DFT results

ordered TaSe0.75S1.25 [Cm] / rVV10 / crystallographic density Dx 7.365 g/cc / mean nearest-neighbour distance 2.530 Å / a-axis length 11.94 Å / lattice parameter b 6.899 Å / c lattice constant 6.136 Å / interaxial angle β in the conventional cell 90.81 degrees
Cs1 Hg1 Na1 Se2 [I-4m2] / DFT-HSE06 / crystallographic density Dx 5.456 g/cc / mean nearest-neighbour distance 3.004 Å / a-axis length 4.580 Å / c lattice constant 14.93 Å / average of the 4 shortest interatomic distances from the Na site 2.783 Å
Mo3 Nb1 Ta2 [R-3m] / DFT-r2SCAN / crystallographic density Dx 11.85 g/cc / mean nearest-neighbour distance 2.781 Å / a-axis length 5.246 Å / c lattice constant 13.10 Å / average of the 16 shortest interatomic distances from the Ta site 3.130 Å
Ag1 Au1 Cu1 S4 Sb1 [P222] / DFT-PBEsol / crystallographic density Dx 4.833 g/cc / mean nearest-neighbour distance 2.436 Å / a-axis length 5.496 Å / c lattice constant 6.358 Å / average of the 4 shortest interatomic distances from the S site 2.495 Å
Mg1 O4 Si1 Zn1 [Imma] / DFT-r2SCAN / crystallographic density Dx 4.510 g/cc / mean nearest-neighbour distance 1.838 Å / a-axis length 5.644 Å / lattice parameter b 5.761 Å / c lattice constant 8.233 Å / average of the 6 shortest interatomic distances from the Si site 1.824 Å
Al1 In2 Ti2 Zr1 [I4/mmm] / DFT-r2SCAN / crystallographic density Dx 6.454 g/cc / mean nearest-neighbour distance 2.938 Å / a-axis length 4.225 Å / c lattice constant 25.58 Å / average of the 12 shortest interatomic distances from the Al site 2.925 Å
cubic perovskite BaMoO3 [Pm-3m], -0.5% uniaxial strain along [001] / DFT-r2SCAN / crystallographic density Dx 7.101 g/cc / mean nearest-neighbour distance 2.183 Å / shortest Ba–neighbor distance in the first coordination shell 2.851 Å / distance from Ba to its farthest first-shell neighbor 2.861 Å / average lateral strain 0.173 %; vs observed: unstrained BaMoO3 (cubic perovskite, Pm-3m): density = 7.08 g/cm³ (theoretical density)
CoGe2Al6 [P-62m] / DFT-r2SCAN / crystallographic density Dx 4.287 g/cc / mean nearest-neighbour distance 2.464 Å / a-axis length 6.609 Å / c lattice constant 3.749 Å / average of the 9 shortest interatomic distances from the Ge site 2.735 Å
Cr2InB2 [Cmmm] / DFT-r2SCAN / crystallographic density Dx 7.462 g/cc / mean nearest-neighbour distance 2.088 Å / a-axis length 2.923 Å / lattice parameter b 12.46 Å / c lattice constant 2.939 Å / average of the 6 shortest interatomic distances from the Cr site 2.162 Å
S1 Zr2 [P63/mmc] / DFT-r2SCAN / crystallographic density Dx 5.809 g/cc / mean nearest-neighbour distance 2.653 Å / a-axis length 3.446 Å / c lattice constant 11.92 Å / average of the 3 shortest interatomic distances from the Zr site 2.653 Å
CdHg2Zn3Se6 [P3m1] / DFT-r2SCAN / crystallographic density Dx 6.325 g/cc / mean nearest-neighbour distance 2.529 Å / a-axis length 4.162 Å / c lattice constant 20.71 Å / average of the 4 shortest interatomic distances from the Se site 2.566 Å
As1 Ga2 In2 N3 [Cm] / DFT-r2SCAN / crystallographic density Dx 6.312 g/cc / mean nearest-neighbour distance 2.095 Å / a-axis length 13.18 Å / lattice parameter b 3.452 Å / c lattice constant 6.307 Å / interaxial angle β in the conventional cell 116.9 degrees
MgPtZn [Amm2] / DFT-r2SCAN / crystallographic density Dx 10.40 g/cc / mean nearest-neighbour distance 2.698 Å / a-axis length 4.457 Å / lattice parameter b 2.882 Å / c lattice constant 14.16 Å / average of the 12 shortest interatomic distances from the Pt site 2.777 Å
Hg6 S5 Se1 [R3m] / DFT-r2SCAN / crystallographic density Dx 7.503 g/cc / mean nearest-neighbour distance 2.575 Å / a-axis length 4.220 Å / c lattice constant 62.11 Å / average of the 4 shortest interatomic distances from the Hg site 2.586 Å
Co5 Ge4 Ni1 Pd2 [Fmm2] / DFT-PBEsol / crystallographic density Dx 9.393 g/cc / mean nearest-neighbour distance 2.349 Å / a-axis length 7.074 Å / lattice parameter b 7.078 Å / c lattice constant 12.10 Å / average of the 9 shortest interatomic distances from the Pd site 2.654 Å
InGa3BAs5 [R3m] / DFT-r2SCAN / crystallographic density Dx 5.340 g/cc / mean nearest-neighbour distance 2.363 Å / a-axis length 3.954 Å / c lattice constant 48.88 Å / average As-site bond length (first coordination sphere) 2.432 Å
Ga3 O6 Y1 [R3] / DFT-r2SCAN / crystallographic density Dx 6.119 g/cc / mean nearest-neighbour distance 1.968 Å / a-axis length 5.197 Å / c lattice constant 13.72 Å / average distance between Ga and its 6 nearest neighbours 2.015 Å / average distance between Y and its 6 nearest neighbours 2.286 Å
Cu2Al [I4/mmm] / DFT-r2SCAN / crystallographic density Dx 6.929 g/cc / mean nearest-neighbour distance 2.522 Å / a-axis length 3.016 Å / c lattice constant 8.117 Å / average of the 14 shortest interatomic distances from the Cu site 2.691 Å
Na2SrCdCl6 [Fm-3m] / DFT-r2SCAN / crystallographic density Dx 2.435 g/cc / mean nearest-neighbour distance 2.856 Å / a-axis length 10.78 Å / average of the 12 shortest interatomic distances from the Na site 3.811 Å
As1 Mo1 Sb1 [Cmc21] / DFT-r2SCAN / crystallographic density Dx 8.322 g/cc / mean nearest-neighbour distance 2.601 Å / a-axis length 3.362 Å / lattice parameter b 12.38 Å / c lattice constant 5.609 Å / average of the 5 shortest interatomic distances from the Sb site 2.749 Å
Mg2SO [Cmmm] / DFT-r2SCAN / crystallographic density Dx 2.315 g/cc / mean nearest-neighbour distance 2.093 Å / a-axis length 8.185 Å / lattice parameter b 9.437 Å / c lattice constant 3.591 Å / average distance between S and its 4 nearest neighbours 2.421 Å
Ba1 Ge1 P2 [I-42d] / DFT-r2SCAN / crystallographic density Dx 4.351 g/cc / mean nearest-neighbour distance 2.563 Å / a-axis length 7.211 Å / c lattice constant 7.984 Å / average of the 4 shortest interatomic distances from the Ba site 3.241 Å
La1 Mg1 Pt2 Zn2 [P-3m1] / DFT-r2SCAN / crystallographic density Dx 9.841 g/cc / mean nearest-neighbour distance 2.709 Å / a-axis length 4.400 Å / c lattice constant 6.886 Å / average of the 10 shortest interatomic distances from the Pt site 2.880 Å
C2 Ga2 Hf1 V3 [P3m1] / DFT-r2SCAN / crystallographic density Dx 7.988 g/cc / mean nearest-neighbour distance 2.224 Å / a-axis length 3.010 Å / c lattice constant 13.11 Å / average of the 12 shortest interatomic distances from the Ga site 2.884 Å
AuZn2Al6 [P-62m] / DFT-r2SCAN / crystallographic density Dx 5.528 g/cc / mean nearest-neighbour distance 2.588 Å / a-axis length 7.018 Å / c lattice constant 3.448 Å / average of the 9 shortest interatomic distances from the Au site 2.652 Å
Ru4PtAl5 [P4/mmm] / DFT-r2SCAN / crystallographic density Dx 9.078 g/cc / mean nearest-neighbour distance 2.569 Å / a-axis length 3.006 Å / c lattice constant 14.86 Å / average of the 8 shortest interatomic distances from the Pt site 2.670 Å
Nb2 Pb1 [I4/mmm] / DFT-r2SCAN / crystallographic density Dx 10.94 g/cc / mean nearest-neighbour distance 2.920 Å / a-axis length 3.586 Å / c lattice constant 9.277 Å / average of the 10 shortest interatomic distances from the Pb site 3.014 Å
C1 Pb1 Si8 [R3m] / DFT-r2SCAN / crystallographic density Dx 3.733 g/cc / mean nearest-neighbour distance 2.260 Å / a-axis length 3.800 Å / c lattice constant 47.37 Å / average of the 4 shortest interatomic distances from the Pb site 2.566 Å
Au [R-3m] / DFT-r2SCAN / crystallographic density Dx 18.59 g/cc / mean nearest-neighbour distance 2.892 Å / a-axis length 2.892 Å / c lattice constant 21.86 Å / closest interatomic contact involving gold 2.892 Å; vs observed: Au (Fm-3m): density = 19.3 g/cm³ (pure)
Lu2 O4 Sr1 [Cmcm] / DFT-r2SCAN / crystallographic density Dx 8.451 g/cc / mean nearest-neighbour distance 2.234 Å / a-axis length 3.295 Å / lattice parameter b 10.91 Å / c lattice constant 10.97 Å / average of the 6 shortest interatomic distances from the Lu site 2.252 Å
Al1 Te1 [R-3m], initialized in the C2/m phase / r2SCAN+D3(BJ) / crystallographic density Dx 4.096 g/cc / mean nearest-neighbour distance 2.608 Å / a-axis length 4.092 Å / c lattice constant 25.93 Å / closest interatomic contact involving aluminum 2.541 Å
Al3 Ca3 Ir1 Si2 [P-62m] / DFT-r2SCAN / crystallographic density Dx 4.191 g/cc / mean nearest-neighbour distance 2.770 Å / a-axis length 6.885 Å / c lattice constant 4.338 Å / average of the 9 shortest interatomic distances from the Ir site 2.764 Å